Calculations on In_Ga (site 3 of 3) in AlGa3N3P in P3m1 (1 in 12) with GGA-PBEsol yield a substitution energy of 0.72 eV. With LDA, we obtain for Ga_Hg in ordered Hg0.5Zn0.5Se in R3m (under -1% of biaxial strain in the (0001) plane ({111} on the underlying cubic axes), 1 in 7) (remark: doubtful: it includes the strain energy of another functional's geometry) a substitution energy of -0.28 eV. Calculations on Ge_Al in AlSc2 in P63/mmc (1 in 12) with SevenNet-0 (machine-learned potential) yield a substitution energy of -1.05 eV. With MACE-MPA-0 (machine-learned potential), we obtain for Si substituting for In (site 2 of 3) in In3Al2AsSb4 in Cm (1 in 9) a substitution energy of 0.95 eV.